Simulation summary

When LaSnTe (space group No. 129) is calculated with r²SCAN, the net magnetization is 0.00 μ_B/atom. When TaMn3Pt12 (space group P4/mmm) is calculated with r²SCAN (remark: the magnetic order is undecided), the net magnetization is 0.89 μ_B/atom. We ran r²SCAN on Sm₃AgN (space group No. 74) (remark: 4f moments left out) and found that its net magnetization is 0.00 μ_B/atom. We ran r²SCAN on delta-Y₂S₃ and found that its net magnetization is 0.00 μ_B/atom.